Computed values

an antiparallel bilayer of PtS2 on GaS sliding from AbbA BaC to AbbA CbA stacking, sites lettered from the bottom, anions in capitals, strained to a common lattice; rev-vdW-DF2 (remark: not checked against measurements; sensitive to the choice of valence shells); interlayer binding energy (in AbbA CbA stacking) 17.77 meV/Å²; sliding barrier (out of AbbA CbA stacking) 21.63 meV per unit cell; sliding barrier per area (out of AbbA CbA stacking) 1.956 meV/Å²; sliding barrier (out of AbbA BaC stacking) 12.31 meV per unit cell; peak interlayer shear stress (out of AbbA CbA stacking) 475 MPa
Si-doped, O-deficient polar orthorhombic Pca2_1 ZrO2 with Si on 3.12% of cation sites and uncompensated vacancies on 3.12% of O sites, cell relaxed to zero stress, single Zr31SiO62 SQS, all units switched together via the tetragonal structure; r²SCAN (remark: the same calculation in r2SCAN+rVV10 missed its lab check; real films switch at far lower fields); forward intrinsic coercive field (maximum-slope estimate from the switching path) 6.6 MV/cm; theoretical intrinsic coercivity from the steepest slope of the polarization-reversal path, backward 5.6 MV/cm
clean Ge(100)-p(2×2) with buckled dimers, F atom (bonded to Ge of the surface) of reacted NF3 (split into F2N (on Ge) and F (on Ge)), surface coverage 0.78 nm⁻²; r²SCAN+rVV10 (remark: other products may be lower); fluorine–germanium bond distance to the surface 1.75 Å; height above the topmost non-hydrogen atom of the adsorbate-free surface 1.2 Å
clean (110) facet of W, reaction C5H14NSi* + NH3 → SiMe3(NMe2) + NH2* at a full inhibitor layer of (dimethylamino)trimethylsilane (bound by SiMe3(NMe2) → SiC5H14N* + ½ H2; 2.0 per nm²), surface cell area 1.48 nm², p = 10 Pa; transition-state theory on rev-vdW-DF2//r²SCAN+rVV10 (remark: r2SCAN+rVV10 missed its lab check on layers' densities and losses; includes a rearrangement of the surface; the loss may only thin the layer); log10(r_net / s⁻¹) per site at 150 °C, competing reactions neglected -8.6; log10(r_net / s⁻¹) per site at 250 °C, competing reactions neglected -6.9; log10(r_net / s⁻¹) per site at 350 °C, competing reactions neglected -5.7; log10(r_net / s⁻¹) per site at 450 °C, competing reactions neglected -4.9